- bare Cu(111) versus amorphous SiO2 with 4.1 OH per nm², initial uptake of HfI4 after the inhibitor trimethoxy(propyl)silane (100 Pa; a layer with a one-molecule gap in each cell wherever it stays), precursor at 10 Pa: transition-state theory on r2SCAN+rVV10 (no better than guessing on published processes) (remark: this method missed its lab check on sticking probabilities; first steps on ideal surfaces, not a film's selectivity; one patch of a glass that a learned potential made; the reference surface relaxed to a lower form; the slab has a lower form; this approach missed its lab check on selectivity; uptake on Cu(111) may be too high) lg of the substrate-to-substrate uptake rate ratio, Cu(111) divided by SiO2, T = 150 °C 0.0, lg of the substrate-to-substrate uptake rate ratio, Cu(111) divided by SiO2, T = 250 °C 0.0, lg of the substrate-to-substrate uptake rate ratio, Cu(111) divided by SiO2, T = 350 °C 0.0